DFT results

Sn2IF3 (space group C2221) by r²SCAN, static, by perturbation theory → largest static nonlinear optical coefficient d for parallel polarisations 0.35 pm/V, powder-averaged static SHG coefficient 0.25 pm/V
Al2Si2O9H4 (space group P1) by r²SCAN, static, by perturbation theory → largest static nonlinear optical coefficient d for parallel polarisations 0.89 pm/V, powder-averaged static SHG coefficient 0.39 pm/V
BaLi2GeO4 (space group P63cm) by r²SCAN, static, by perturbation theory → largest static nonlinear optical coefficient d for parallel polarisations 1.55 pm/V, powder-averaged static SHG coefficient 0.77 pm/V
norsethite BaMgC2O6 (space group R-3m) by the static χ⁽²⁾, static, by perturbation theory → largest static nonlinear optical coefficient d for parallel polarisations 0.00 pm/V, powder-averaged static SHG coefficient 0.00 pm/V